- tetragonal HfBaN2 (P4/nmm): r²SCAN density 7.97 g/cm³, energy above competing phases -129 meV/atom, cohesive energy 6.07 eV/atom
- trigonal CuLuSe2 (P3m1): r²SCAN+rVV10 density 7.52 g/cm³, energy above competing phases 14 meV/atom, cohesive energy 4.88 eV/atom [observed: CuLuSe2 (trigonal, P-3): density 7.35 g/cm³ (X-ray)]
- β-FeP4: r²SCAN density 4.12 g/cm³, energy above competing phases -69 meV/atom, cohesive energy 3.99 eV/atom [observed: FeP4 (monoclinic, P21/c): density 4.133 g/cm³]
- NaSbSe2 (P41212): r²SCAN+rVV10 density 4.84 g/cm³, energy above competing phases -50 meV/atom, cohesive energy 3.08 eV/atom [observed: NaSbSe2 (β, NaCl type, high-temperature modification, Fm-3m): density 4.73 g/cm³ (X-ray density)]